cadmium tin sulfide Cd4SnS5 in No. 139, neutral cadmium vacancy (site 2 of 2), cell size N_atoms = 50 by optB88-vdW → electronic density of states near the Fermi level (within about 0.4 eV) 0.136 states/eV per atom
intermetallic In9SnBi2 in No. 123, neutral indium vacancy (site 2 of 4), cell size N_atoms = 24 by r²SCAN+SOC → electronic density of states near the Fermi level (within about 0.4 eV) 0.486 states/eV per atom